Relaxed structures from a DFT study of a Ga vacancy near the interface of Al2O3 on As-terminated In0.5Ga0.5As(001)

They can include metastable forms and reference structures, such as a clean host or a free molecule. Learned potentials proposed many of the starting structures, and made any amorphous part.

A periodic cell (Al116As112Ga47H8In48O162, charge +2, net moment 1 μB), relaxed in HSE06:
493
Lattice="11.849 11.7451 0 -11.849 11.7451 0 -0.5169 -0.4714 31.2563" pbc="T T T"
As 4.157 4.73 0.212
As -10.921 12.464 0.23
As 0.927 12.464 0.229
As 7.95 13.796 0.246
As 4.159 16.476 0.218
As -3.725 7.733 0.28
As -3.895 13.803 0.255
As -3.723 19.481 0.277
As -1.201 4.839 0.405
H 5.257 5.764 0.4
As -1.2 16.58 0.41
H 5.259 17.509 0.405
As 0.666 6.501 0.499
As 0.668 18.242 0.505
As -8.386 9.347 0.641
As 3.458 9.349 0.634
As -2.245 9.687 0.652
As 9.608 9.688 0.65
In -0.045 2.753 1.55
In -6.052 8.722 1.545
In 5.793 8.725 1.532
Ga -9.185 11.475 1.61
Ga 2.664 11.477 1.608
In -0.043 14.495 1.557
In -6.118 14.693 1.666
In 5.733 14.693 1.667
Ga -3.319 11.742 1.761
Ga 8.528 11.742 1.754
Ga 2.626 5.724 1.901
Ga -2.84 5.932 1.879
In -0.146 8.613 1.878
Ga 2.629 17.468 1.912
Ga -2.841 17.675 1.878
In -0.143 20.355 1.881
As -7.723 13.065 3.009
As 4.123 13.067 3.009
As -4.465 4.407 3.117
As -1.757 13.137 3.117
As 10.089 13.139 3.107
As -4.466 16.15 3.118
As 4.19 7.205 3.172
As -4.601 10.17 3.213
As 7.242 10.17 3.203
As 4.196 18.948 3.185
As 1.418 4.112 3.285
As 1.399 10.134 3.299
As 1.417 15.854 3.296
As 1.399 21.877 3.303
As -1.699 7.297 3.515
As -1.701 19.04 3.516
In -6.189 11.671 4.636
In 5.658 11.671 4.629
Ga -3.155 14.575 4.591
Ga 8.695 14.577 4.583
In 5.715 5.727 4.673
Ga 2.807 8.64 4.675
In -0.255 11.617 4.661
In 11.589 11.622 4.652
Ga -8.997 14.47 4.671
Ga 2.855 14.468 4.683
In 5.724 17.47 4.689
Ga 2.811 20.389 4.684
In -0.124 5.646 4.755
Ga -3.193 8.755 4.774
Ga 8.65 8.758 4.762
In -0.129 17.389 4.766
As -7.715 10.169 6.148
As 4.131 10.162 6.139
As -10.427 13.034 6.118
As 1.427 13.024 6.133
As -4.528 13.102 6.089
As 7.319 13.103 6.079
As -1.816 4.245 6.156
As 4.179 4.214 6.153
As -4.553 7.223 6.171
As 1.451 7.181 6.166
As -1.799 10.191 6.21
As 10.039 10.196 6.197
As -1.823 15.986 6.17
As 4.179 15.957 6.165
As 1.456 18.92 6.167
As -4.565 18.969 6.155
In -0.172 2.778 7.569
Ga 2.797 5.699 7.589
Ga -3.157 5.759 7.618
In -6.125 8.706 7.632
In -0.175 8.66 7.607
In 5.728 8.711 7.619
Ga -9.089 11.598 7.633
Ga 2.768 11.577 7.641
Ga -3.176 11.658 7.614
Ga 8.672 11.67 7.603
In -6.084 14.527 7.634
In -0.167 14.521 7.582
In 5.774 14.524 7.638
Ga 2.802 17.447 7.609
Ga -3.184 17.507 7.61
In -0.173 20.418 7.582
As -4.52 4.295 9.099
As 1.401 4.27 9.055
As -1.778 7.221 9.109
As 4.143 7.184 9.052
As -10.445 10.123 9.097
As 1.411 10.108 9.128
As -4.515 10.175 9.091
As 7.324 10.185 9.087
As -7.707 13.082 9.106
As -1.778 13.088 9.069
As 4.148 13.061 9.106
As 10.072 13.091 9.062
As -4.539 16.04 9.113
As 1.409 16.003 9.064
As 4.14 18.933 9.067
As -1.787 18.966 9.065
In -0.193 -0.128 10.529
Ga -3.121 2.827 10.508
Ga 2.727 2.803 10.529
In -0.204 5.694 10.548
Ga 2.779 8.579 10.545
Ga 8.733 8.738 10.522
In -0.201 11.612 10.544
Ga -3.132 14.564 10.518
Ga 2.781 14.559 10.538
In -0.221 17.454 10.514
Ga 2.76 20.358 10.538
In 5.676 5.75 10.575
Ga -3.15 8.714 10.569
In -6.117 11.604 10.573
In 5.756 11.63 10.594
In 5.708 17.493 10.569
As -1.776 4.228 12.041
As -4.546 7.234 12.013
As -7.685 10.057 11.975
As 4.136 10.062 12.021
As 10.087 10.188 12.05
As -10.473 13.122 11.999
As -4.511 13.141 11.983
As 1.374 13.132 11.987
As 7.378 13.157 12.019
As -1.775 15.975 12.021
As -4.494 18.941 11.972
As 1.356 18.893 11.996
As 4.109 4.24 12.102
As 1.44 7.096 12.069
As -1.753 10.163 12.059
As 4.13 15.999 12.054
In 6.103 8.996 13.324
Ga -9.056 11.586 13.308
Ga 2.748 11.62 13.347
Ga -3.193 5.719 13.406
Ga -3.171 17.438 13.431
In -0.177 8.613 13.504
Ga -3.14 11.717 13.458
Ga 8.852 11.827 13.486
In 5.82 14.619 13.531
Ga 2.663 17.403 13.487
In -0.182 20.396 13.481
In -0.125 2.863 13.562
In -6.129 8.643 13.566
In -6.019 14.569 13.575
In -0.188 14.553 13.568
As 2.965 5.764 13.711
As -10.439 10.241 14.8
As 1.356 10.274 14.825
As -7.697 12.991 14.782
As 4.194 12.978 14.766
As -1.876 7.152 14.877
As -4.495 10.271 14.871
As -1.864 18.892 14.869
As 3.981 18.88 14.912
As 7.528 10.392 14.969
As 1.459 4.298 15.134
As -4.534 4.443 15.052
As -1.857 13.194 15.067
As 1.367 15.961 15.138
As -4.59 16.229 15.052
As -1.645 1.434 15.157
In 5.219 5.819 16.267
Ga -3.164 8.75 16.272
Ga 8.794 8.752 16.335
Ga -9.017 8.871 16.272
Ga 2.818 14.232 16.335
In -6.244 11.541 16.387
In -0.386 11.53 16.448
In 5.726 11.668 16.41
Ga -9.012 14.247 16.437
Ga -3.082 3.033 16.472
In -0.227 5.949 16.508
Ga -3.231 14.748 16.509
In -0.321 17.53 16.495
In 5.465 17.461 16.529
In -11.935 11.509 16.589
Ga 2.512 9.944 16.984
As 6.446 7.979 17.427
As -5.324 7.952 17.505
As 0.732 19.734 17.494
As 0.649 8.244 17.654
H -3.449 12.126 17.729
As 1.843 12.281 17.705
As 4.543 15.252 17.715
As -7.273 15.385 17.681
H 8.501 12.177 17.752
As -9.728 12.292 17.756
As -4.575 13.143 17.788
As 7.396 13.216 17.774
As -7.196 9.584 17.855
As -1.421 9.557 17.894
As -1.207 21.22 17.928
As 4.797 9.763 17.972
As -1.785 4.589 18.235
As -1.849 16.254 18.255
H 1.057 19.442 18.943
H 0.773 7.875 19.12
Al 3.031 3.947 19.423
Al 3.022 15.707 19.427
O 9.606 11.516 19.738
O 1.431 4.664 19.75
O -4.956 5.905 19.818
O -2.257 11.57 19.751
O 1.421 16.418 19.754
O -4.957 17.648 19.791
O 0.001 1.966 19.938
Al -0.14 3.753 19.872
Al 6.911 7.824 19.865
Al -4.928 7.855 19.9
O 0.022 13.713 19.944
Al -0.146 15.501 19.882
Al -3.2 5.73 19.978
Al -10.275 12.796 20.046
Al -3.203 17.458 19.975
O 6.973 9.585 20.149
Al 1.582 12.771 20.075
O -4.897 9.63 20.172
Al -4.383 13.497 20.229
Al 7.456 13.498 20.223
O -7.313 12.073 20.324
O 4.47 12.07 20.327
O -3.07 7.502 20.393
O -3.065 19.231 20.368
Al -1.442 1.062 20.495
O -2.715 2.348 20.515
Al -3.501 10.685 20.503
Al 8.331 10.669 20.495
Al 5.597 10.78 20.537
Al -1.438 12.839 20.512
O -2.714 14.116 20.528
O -9.071 14.209 20.531
O 2.76 14.187 20.46
O 3.834 16.912 20.543
O 3.836 5.152 20.553
Al -6.195 10.824 20.661
O -5.786 14.521 20.722
O 6.054 14.512 20.715
Al 5.487 5.739 20.849
Al -7.371 13.67 20.811
Al 4.461 13.677 20.784
Al -6.364 5.756 20.866
O 7.096 11.892 20.883
Al 2.151 5.831 21.04
O -4.709 11.913 20.973
Al 2.145 17.59 21.041
O -6.387 7.521 21.081
O 5.455 7.505 21.051
O -10.715 11.629 21.256
O 1.133 11.606 21.266
O 2.646 7.514 21.395
O 2.646 19.267 21.404
O -0.685 3.859 21.596
O -3.096 4.968 21.6
O 0.404 6.38 21.589
O -0.682 15.607 21.608
O -3.1 16.716 21.606
O 0.402 18.134 21.596
Al -2.011 19.999 21.642
Al -2.011 8.254 21.665
O -0.306 8.878 21.834
O -0.306 20.636 21.829
O -2.701 9.89 21.865
O 9.136 9.884 21.861
Al -2.51 3.329 22.013
Al -7.698 8.32 22.014
Al 4.159 8.306 21.998
O -7.095 10.033 22.035
O 4.75 10.018 21.991
Al -2.512 15.084 22.032
O -1.339 0.762 22.272
Al -11.2 10.408 22.348
O -1.332 12.527 22.285
O -5.608 5.124 22.389
Al 1.092 7.846 22.375
Al 0.641 10.391 22.364
O -5.604 16.875 22.383
Al 1.088 19.606 22.376
O 2.002 4.776 22.511
O -7.471 14.404 22.512
O 4.352 14.425 22.485
Al -5.685 15.078 22.465
Al 6.152 15.07 22.455
O 2.004 16.534 22.514
Al 0.198 4.992 22.633
O -4.061 14.304 22.639
O 7.781 14.298 22.619
Al 0.197 16.749 22.642
Al 2.729 3.25 22.864
Al -3.929 5.894 22.921
Al 2.732 15.024 22.914
Al -3.93 17.648 22.92
O -2.582 7.172 22.982
O -9.915 9.406 23.016
O 1.926 9.392 23.021
O -2.578 18.921 22.969
Al -2.122 10.856 23.222
Al 9.736 10.851 23.21
Al -0.43 1.862 23.332
O 1.25 2.444 23.336
Al -0.429 13.625 23.347
O 1.252 14.205 23.354
Al -7.054 10.977 23.597
Al 4.798 10.975 23.552
O -1.753 3.006 23.671
O -7.744 7.723 23.718
O 4.112 7.715 23.705
O -5.957 12.501 23.744
O 5.89 12.508 23.714
O -1.749 14.77 23.688
O -0.448 10.727 23.808
O -0.438 22.478 23.802
O -3.378 11.777 24.016
O 8.471 11.772 23.996
Al -4.377 13.235 24.016
Al 7.475 13.23 24
O 1.244 7.29 24.073
O -8.304 12.259 24.136
O 3.549 12.257 24.124
O 1.237 19.057 24.077
O -4.766 7.049 24.228
O 7.089 7.06 24.223
O -0.398 5.168 24.32
O -5.739 14.903 24.309
O 6.101 14.901 24.299
O -0.392 16.926 24.33
O -3.54 4.851 24.382
O -5.717 10.021 24.388
O 6.134 10.027 24.361
O -3.538 16.608 24.387
Al 2.584 8.564 24.547
O -2.809 9.444 24.51
O 9.053 9.444 24.506
Al -7.203 13.677 24.462
Al 4.65 13.667 24.464
Al -3.051 7.721 24.619
Al -9.27 8.578 24.554
Al -3.038 19.468 24.61
O 3.237 3.305 24.656
O 3.248 15.053 24.674
Al -6.458 7.186 24.789
Al 5.395 7.182 24.78
O 3.769 9.962 24.831
Al -1.891 4.295 24.899
O -8.083 9.966 24.855
Al 7.717 10.452 24.947
Al -1.89 16.06 24.916
O -0.035 1.39 25.005
Al -4.135 10.458 24.969
O -0.035 13.13 25.01
Al -5.177 4.627 25.104
Al -5.17 16.374 25.112
Al 1.51 2.372 25.243
O 5.116 5.481 25.27
Al 0.817 6.098 25.319
Al 1.505 14.108 25.26
O 5.111 17.228 25.275
Al 0.811 17.872 25.325
Al -11.982 11.447 25.388
Al -0.138 11.444 25.394
Al -8.825 11.441 25.683
Al 3.028 11.432 25.668
Al 3.609 4.623 25.84
O -3.952 13.416 25.809
O 7.898 13.411 25.794
O 2.469 5.892 25.944
O -2.273 6.983 25.949
O -10.494 10.734 25.93
O 1.354 10.734 25.925
Al 3.609 16.374 25.855
O 2.459 17.635 25.949
O -2.258 18.723 25.937
Al -6.524 9.843 26.004
Al 5.324 9.843 25.976
O 0.979 3.665 26.263
O -6.517 8.085 26.321
O 5.33 8.087 26.309
O 2.229 8.43 26.302
O -9.385 13.038 26.296
O 2.472 13.028 26.294
O -6.901 13.714 26.274
O 4.955 13.701 26.271
O 0.976 15.395 26.28
O 2.225 20.172 26.309
O -1.99 3.45 26.443
O -1.529 11.784 26.483
O 10.324 11.781 26.476
O -1.992 15.204 26.455
Al -2.321 1.661 26.594
O -4.732 10.246 26.602
O 7.12 10.239 26.581
Al -2.323 13.414 26.605
Al -5.288 14.076 26.775
Al 6.566 14.07 26.767
O -5.034 15.839 26.758
O 6.813 15.833 26.75
O 0.298 6.709 26.904
O -7.43 11.104 26.884
O 4.42 11.093 26.87
O 0.295 18.46 26.919
Al -1.262 7.546 27.242
O -0.703 9.247 27.26
Al 1.138 9.547 27.331
Al -1.273 19.297 27.25
O -0.701 20.992 27.265
Al 1.138 21.29 27.337
O 3.516 3.85 27.467
Al 2.146 6.981 27.469
O 3.522 15.59 27.473
Al 2.146 18.726 27.479
Al -8.348 13.776 27.551
Al 3.505 13.769 27.55
Al 1.107 3.647 27.995
Al 5.207 7.612 28.044
Al -1.217 10.819 27.989
Al 10.637 10.822 27.985
Al 1.107 15.387 28.009
Al -6.638 7.607 28.054
O 3.835 6.518 28.241
Al 7.705 10.002 28.242
O 3.837 18.258 28.245
Al -2.155 3.697 28.3
Al -4.152 10.009 28.265
Al -2.156 15.449 28.312
O -2.467 1.921 28.361
Al -5.09 4.834 28.352
O -5.259 6.568 28.436
O 6.589 6.58 28.433
O 8.424 8.449 28.36
O -3.446 8.454 28.386
O -11.373 11.119 28.373
O 0.472 11.117 28.371
O -2.469 13.673 28.372
O -4.942 13.764 28.436
O 6.911 13.758 28.428
Al -5.093 16.59 28.355
O 1.862 2.122 28.63
O 1.785 8.443 28.645
Al -7.09 11.214 28.648
Al 4.761 11.2 28.635
O 1.866 13.861 28.632
O -0.497 4.093 28.69
O 1.683 5.282 28.71
O -2.793 11.107 28.721
O 9.058 11.102 28.712
O -0.496 15.838 28.701
O 1.686 17.024 28.716
O 1.789 20.19 28.653
O -3.383 4.901 28.755
O -1.507 6.748 28.829
O -7.137 9.147 28.785
O 4.71 9.148 28.781
O -3.386 16.654 28.763
O -1.507 18.491 28.836
O -7.387 13.076 28.906
O 4.468 13.065 28.9
Al 3.615 4.889 28.983
O -5.295 11.166 29.014
O 6.56 11.155 28.994
Al 3.619 16.629 28.99
Al -3.408 6.848 29.101
Al -3.405 18.597 29.103
O -8.86 11.034 29.192
O 2.987 11.03 29.18
Al -3.847 12.541 29.208
Al 8.002 12.531 29.198
O -6.419 15.836 29.224
O 5.434 15.827 29.226
Al -0.089 5.724 29.347
Al -0.085 17.471 29.35
Al -10.289 12.192 29.354
Al 1.56 12.186 29.351
Al -8.78 9.272 29.584
Al 3.065 9.27 29.577
Al -6.174 14.095 29.702
Al 5.679 14.083 29.696
H -2.364 9.438 30.476
H -2.359 21.182 30.474

A periodic cell (Al116As112Ga47H8In48O162, charge +1), relaxed in HSE06:
493
Lattice="11.849 11.7451 0 -11.849 11.7451 0 -0.5169 -0.4714 31.2563" pbc="T T T"
As 4.154 4.718 0.215
As -10.927 12.452 0.23
As 0.925 12.454 0.219
As 7.948 13.793 0.244
As 4.152 16.46 0.206
As -3.733 7.719 0.277
As -3.888 13.797 0.261
As -3.73 19.468 0.27
As -1.218 4.812 0.405
H 5.255 5.746 0.422
As -1.215 16.55 0.401
H 5.253 17.49 0.41
As 0.649 6.478 0.508
As 0.652 18.216 0.504
As -8.395 9.328 0.638
As 3.449 9.331 0.628
As -2.253 9.672 0.655
As 9.6 9.673 0.651
In 5.78 8.707 1.537
In -0.06 2.731 1.559
In -6.066 8.701 1.553
Ga -9.198 11.452 1.616
Ga 2.652 11.456 1.607
In -0.054 14.473 1.559
In -6.126 14.668 1.675
In 5.719 14.67 1.666
Ga -3.323 11.725 1.766
Ga 8.518 11.725 1.755
Ga 2.615 5.704 1.906
Ga -2.854 5.909 1.878
In -0.161 8.59 1.888
Ga 2.618 17.441 1.907
Ga -2.851 17.652 1.871
In -0.158 20.328 1.885
As -7.736 13.042 3.012
As 4.111 13.042 3.007
As -4.482 4.385 3.116
As -1.762 13.113 3.122
As 10.075 13.116 3.113
As -4.476 16.13 3.119
As 4.178 7.184 3.175
As -4.61 10.15 3.213
As 7.232 10.15 3.202
As 4.181 18.917 3.186
As 1.406 4.092 3.288
As 1.387 10.113 3.299
As 1.408 15.829 3.294
As 1.385 21.851 3.305
As -1.716 7.271 3.518
As -1.717 19.012 3.514
In -6.202 11.646 4.639
In 5.64 11.642 4.634
Ga -3.164 14.552 4.594
Ga 8.672 14.55 4.589
In 5.702 5.704 4.678
Ga 2.794 8.62 4.68
In -0.263 11.591 4.672
In 11.569 11.589 4.659
Ga -9.012 14.448 4.678
Ga 2.84 14.438 4.687
In 5.704 17.435 4.697
Ga 2.794 20.357 4.687
In -0.14 5.62 4.763
Ga -3.208 8.73 4.779
Ga 8.633 8.729 4.767
In -0.139 17.362 4.765
As -7.729 10.138 6.144
As 4.116 10.134 6.145
As -10.446 13.005 6.116
As 1.421 12.992 6.142
As -4.539 13.077 6.086
As 7.298 13.074 6.083
As -1.839 4.219 6.154
As 4.162 4.192 6.156
As -4.577 7.2 6.169
As 1.437 7.157 6.166
As -1.809 10.162 6.214
As 10.019 10.164 6.202
As 4.167 15.915 6.173
As -1.83 15.958 6.168
As -4.579 18.942 6.16
As 1.44 18.892 6.17
In -0.202 2.741 7.567
Ga -3.189 5.729 7.616
Ga 2.785 5.683 7.6
In -0.185 8.632 7.619
In -6.142 8.682 7.641
In 5.706 8.677 7.633
Ga -9.108 11.562 7.628
Ga -3.185 11.635 7.615
Ga 8.64 11.63 7.614
In -6.097 14.502 7.634
In -0.174 14.494 7.586
Ga 2.789 17.414 7.61
Ga -3.189 17.479 7.614
In -0.202 20.376 7.595
Ga 2.758 11.544 7.664
In 5.737 14.46 7.663
As 1.372 4.239 9.038
As -4.557 4.262 9.089
As -1.812 7.195 9.099
As 4.126 7.154 9.07
As -10.466 10.091 9.091
As 1.403 10.066 9.146
As 7.302 10.146 9.097
As -4.529 10.158 9.092
As -7.725 13.046 9.089
As -1.784 13.058 9.07
As 10.044 13.056 9.06
As -4.545 16.008 9.104
As 1.409 15.966 9.067
As -1.816 18.936 9.082
As 4.12 18.909 9.068
As 4.151 12.976 9.156
Ga 2.704 2.767 10.502
In -0.265 5.635 10.522
In 11.625 11.573 10.528
Ga -3.128 14.548 10.517
Ga 2.773 14.507 10.545
Ga 8.669 14.521 10.499
In -0.222 17.427 10.506
Ga 2.742 20.337 10.544
In 5.715 5.751 10.583
Ga 2.803 8.578 10.592
Ga -3.167 8.696 10.575
Ga 8.671 8.685 10.561
In -6.126 11.596 10.577
In -0.203 11.586 10.551
In 5.684 17.464 10.571
In 5.718 11.49 10.687
As 1.345 1.35 11.974
As -1.844 4.19 12.016
As 4.064 4.228 12.035
As 1.359 7.063 12.028
As -4.575 7.22 12.007
As -7.7 10.049 11.971
As 10.061 10.145 12.039
As -4.528 13.147 11.983
As 1.382 13.078 12.006
As 7.338 13.1 12.014
As -1.759 15.946 12.017
As 1.341 18.873 12
As -4.562 18.976 12.032
As -1.769 10.147 12.066
As 4.115 15.965 12.056
As 4.199 9.891 12.153
Ga 2.773 11.522 13.323
Ga -9.075 11.584 13.299
Ga -3.229 5.699 13.397
Ga -3.183 17.438 13.37
In -0.228 2.782 13.52
In -0.199 8.599 13.533
Ga -3.159 11.717 13.462
Ga 8.751 11.71 13.486
In 5.794 14.568 13.532
Ga 2.652 17.378 13.485
In -0.213 20.367 13.488
As 2.825 5.741 13.577
In -6.146 8.64 13.568
In -0.183 14.52 13.571
In -6.047 14.603 13.559
In 5.684 8.35 13.857
As -10.444 10.218 14.779
As 4.179 12.923 14.77
As -7.72 13.018 14.755
As -1.923 7.141 14.872
As 1.354 10.248 14.852
As 7.416 10.213 14.861
As -4.525 10.282 14.878
As -1.899 18.883 14.877
As 3.974 18.86 14.909
As 1.332 4.283 15.021
As -4.555 4.411 15.043
As -4.59 16.256 15.016
As -1.715 1.356 15.129
As -1.871 13.185 15.08
As 1.366 15.937 15.143
In 5.351 6.234 15.958
Ga -3.189 8.752 16.268
Ga 8.798 8.815 16.344
Ga -9.025 8.855 16.261
In 5.79 11.61 16.347
Ga 2.822 14.199 16.333
In -6.296 11.563 16.378
Ga -9.015 14.388 16.351
Ga -3.087 3.003 16.451
In -0.257 5.941 16.482
In -0.39 11.518 16.459
Ga -3.259 14.772 16.49
In 5.463 17.445 16.526
In -0.33 17.53 16.469
In -11.915 11.523 16.556
Ga 2.538 9.926 17.015
As -7.344 15.786 17.423
As -5.34 7.95 17.504
As 6.549 8.036 17.544
As 0.739 19.726 17.482
As 0.641 8.219 17.653
H -3.523 12.153 17.73
As 1.843 12.266 17.72
As -9.707 12.389 17.664
As 4.539 15.233 17.722
As -7.207 9.586 17.848
H 8.513 12.177 17.758
As -4.63 13.19 17.776
As 7.395 13.202 17.758
As -1.432 9.538 17.891
As -1.17 21.243 17.92
As 4.849 9.789 18.006
As -1.782 4.584 18.234
As -1.848 16.266 18.253
H 1.08 19.435 18.928
H 0.731 7.816 19.113
Al 3.061 4.027 19.312
Al 3.022 15.72 19.426
O 1.447 4.696 19.745
O 9.619 11.534 19.75
O -2.249 11.591 19.728
O -4.944 5.913 19.819
O 1.424 16.436 19.756
O -4.931 17.664 19.824
O 0.022 1.988 19.921
Al -0.115 3.775 19.864
Al 6.947 7.847 19.93
Al -4.919 7.864 19.895
O 0.028 13.729 19.944
Al -0.144 15.517 19.875
Al -3.186 5.738 19.972
Al -10.246 12.821 19.969
Al -3.181 17.475 19.981
Al 1.591 12.786 20.085
O -4.888 9.641 20.166
O 6.99 9.601 20.23
Al -4.393 13.517 20.212
Al 7.469 13.517 20.194
O -7.308 12.08 20.347
O -9.005 14.237 20.339
O -3.063 7.512 20.392
O 4.468 12.094 20.35
O -3.034 19.246 20.391
Al -1.42 1.087 20.484
O -2.703 2.364 20.514
O 3.855 5.167 20.534
Al -3.489 10.699 20.48
Al 8.341 10.698 20.517
Al 5.598 10.798 20.531
Al -1.44 12.86 20.498
O -2.722 14.131 20.524
O 2.76 14.213 20.491
O 3.842 16.925 20.542
Al -6.182 10.835 20.661
O -5.802 14.535 20.716
O 6.077 14.539 20.71
Al -7.386 13.683 20.812
Al 4.478 13.708 20.772
Al -6.353 5.766 20.863
Al 5.499 5.754 20.85
O 7.101 11.924 20.877
Al 2.172 5.841 21.027
O -4.696 11.928 20.956
Al 2.152 17.605 21.039
O -6.376 7.531 21.08
O 5.475 7.514 21.087
O -10.672 11.661 21.212
O 1.138 11.628 21.281
O 2.659 7.526 21.397
O 2.658 19.281 21.402
O -0.658 3.863 21.6
O -3.075 4.982 21.601
O 0.412 6.396 21.586
O -0.675 15.616 21.607
O -3.083 16.733 21.617
O 0.41 18.154 21.599
Al -2.002 8.271 21.658
Al -1.984 20.022 21.651
O -0.296 8.892 21.833
O -2.689 9.911 21.849
O -0.279 20.665 21.814
O 9.166 9.908 21.872
Al -2.495 3.341 22.011
Al -7.686 8.332 22.012
Al 4.169 8.322 22.004
O -7.077 10.041 22.038
O 4.747 10.036 21.992
Al -2.512 15.096 22.029
O -1.305 0.791 22.265
Al -11.166 10.443 22.314
O -1.336 12.544 22.275
O -5.593 5.14 22.39
Al 1.105 7.859 22.369
Al 0.65 10.403 22.364
O -5.599 16.885 22.393
Al 1.102 19.631 22.369
O 2.019 4.815 22.521
O -7.501 14.43 22.502
O 4.374 14.444 22.483
Al -5.692 15.091 22.459
Al 6.172 15.085 22.452
O 2.01 16.548 22.512
Al 0.208 5.015 22.632
O -4.066 14.325 22.638
O 7.8 14.321 22.629
Al 0.204 16.762 22.636
Al 2.752 3.321 22.946
Al -3.914 5.908 22.916
Al 2.74 15.028 22.884
Al -3.917 17.666 22.923
O -2.572 7.189 22.978
O -9.893 9.432 23.003
O 1.937 9.406 23.02
O -2.557 18.94 22.978
Al -2.114 10.885 23.202
Al 9.765 10.881 23.207
Al -0.403 1.897 23.323
Al -0.423 13.641 23.334
O 1.26 14.216 23.341
O 1.279 2.483 23.358
Al 4.808 10.993 23.544
Al -7.047 10.994 23.594
O -1.736 3.027 23.673
O -7.734 7.738 23.718
O 4.118 7.73 23.713
O -5.954 12.523 23.731
O 5.904 12.523 23.718
O -1.746 14.782 23.685
O -0.445 10.745 23.801
O -0.407 22.498 23.785
O -3.371 11.794 24.01
O 8.49 11.792 23.991
Al -4.37 13.249 24.009
Al 7.487 13.246 23.999
O 1.253 7.309 24.073
O -8.294 12.276 24.149
O 3.559 12.275 24.118
O 1.243 19.086 24.074
O -4.756 7.064 24.229
O 7.103 7.083 24.22
O -0.384 5.186 24.324
O -5.749 14.919 24.306
O 6.113 14.917 24.299
O -0.384 16.941 24.326
O -3.527 4.871 24.384
O -5.706 10.047 24.389
O 6.146 10.042 24.355
O -3.534 16.622 24.393
Al -9.26 8.599 24.548
Al 2.595 8.582 24.545
O -2.799 9.459 24.501
O 9.075 9.466 24.515
Al -7.191 13.686 24.479
Al 4.66 13.687 24.453
Al -3.04 7.737 24.615
Al -3.023 19.489 24.612
O 3.265 3.332 24.696
O 3.252 15.064 24.659
Al -6.449 7.199 24.787
Al 5.411 7.205 24.779
O 3.781 9.98 24.829
Al -1.88 4.312 24.901
O -8.071 9.982 24.855
Al 7.731 10.47 24.938
Al -1.882 16.073 24.912
O -0.019 1.402 24.995
Al -4.119 10.473 24.966
O -0.027 13.146 24.998
Al -5.167 4.645 25.1
Al -5.165 16.383 25.111
Al 1.517 14.122 25.246
Al 1.513 2.378 25.267
O 5.131 5.506 25.284
Al 0.823 6.127 25.319
O 5.118 17.241 25.272
Al 0.819 17.894 25.314
Al -11.967 11.459 25.377
Al -0.13 11.461 25.385
Al 3.037 11.449 25.661
Al -8.813 11.452 25.691
O -3.947 13.429 25.805
O 7.908 13.423 25.794
Al 3.612 16.384 25.842
Al 3.631 4.653 25.872
O -2.262 7.002 25.947
O -10.483 10.747 25.929
O 1.362 10.747 25.915
O 2.465 17.649 25.939
O -2.251 18.737 25.94
O 2.47 5.903 25.952
Al -6.511 9.858 26.003
Al 5.337 9.863 25.971
O 0.983 3.666 26.285
O -6.506 8.1 26.319
O 5.342 8.108 26.31
O 2.239 8.443 26.301
O -9.373 13.047 26.311
O 2.478 13.042 26.287
O -6.887 13.715 26.287
O 4.961 13.717 26.265
O 0.985 15.404 26.272
O 2.238 20.187 26.305
O -1.98 3.464 26.446
O -1.519 11.8 26.48
O 10.342 11.798 26.472
O -1.985 15.217 26.452
Al -2.312 1.675 26.593
O -4.716 10.257 26.601
O 7.132 10.259 26.573
Al -2.314 13.428 26.6
O 6.822 15.847 26.746
Al -5.276 14.082 26.784
Al 6.573 14.084 26.762
O -5.032 15.845 26.759
O 0.305 6.728 26.907
O -7.42 11.11 26.891
O 4.427 11.107 26.868
O 0.305 18.477 26.911
Al -1.258 7.563 27.247
Al -1.262 19.31 27.249
O -0.694 9.262 27.262
Al 1.148 9.562 27.326
O -0.691 21.006 27.263
Al 1.148 21.302 27.335
O 3.531 3.862 27.485
Al 2.151 6.998 27.473
Al 3.513 13.781 27.542
O 3.527 15.603 27.463
Al 2.155 18.737 27.472
Al -8.337 13.787 27.566
Al 1.114 3.655 28.014
Al 5.214 7.626 28.042
Al -1.203 10.837 27.987
Al 10.649 10.838 27.981
Al 1.116 15.398 28
Al -6.632 7.618 28.052
O 3.842 6.529 28.241
Al 7.716 10.015 28.234
O 3.844 18.269 28.239
Al -2.148 3.707 28.305
Al -5.083 4.847 28.347
Al -4.137 10.018 28.264
Al -2.147 15.459 28.313
O -2.46 1.931 28.361
O -5.252 6.581 28.429
O 6.595 6.59 28.425
O -3.433 8.462 28.384
O 8.428 8.46 28.358
O -11.36 11.13 28.371
O 0.488 11.133 28.36
O -2.46 13.682 28.368
O -4.931 13.774 28.445
O 6.918 13.773 28.425
Al -5.085 16.601 28.355
O 1.874 2.131 28.646
O 1.792 8.459 28.643
Al 4.769 11.213 28.632
O 1.876 13.873 28.629
O 1.797 20.2 28.649
O -0.491 4.102 28.7
O 1.688 5.295 28.72
O -2.78 11.117 28.72
O 9.068 11.114 28.705
Al -7.079 11.22 28.655
O -0.486 15.848 28.695
O 1.693 17.038 28.708
O -3.376 4.913 28.752
O -1.499 6.758 28.832
O -7.129 9.155 28.79
O 4.716 9.16 28.783
O -3.377 16.667 28.755
O -1.496 18.503 28.834
O -7.373 13.084 28.916
O 4.476 13.078 28.893
Al 3.623 4.904 28.999
O -5.282 11.171 29.013
O 6.568 11.166 28.987
Al 3.626 16.639 28.982
Al -3.401 6.856 29.103
Al -3.399 18.607 29.099
O -8.848 11.042 29.202
O 2.998 11.042 29.186
Al -3.835 12.548 29.213
Al 8.007 12.542 29.195
O -6.404 15.848 29.236
O 5.44 15.84 29.22
Al -0.076 17.48 29.346
Al -0.083 5.734 29.354
Al -10.28 12.196 29.364
Al 1.571 12.199 29.351
Al -8.773 9.278 29.587
Al 3.072 9.282 29.579
Al -6.162 14.105 29.714
Al 5.684 14.096 29.694
H -2.365 9.424 30.48
H -2.363 21.172 30.476
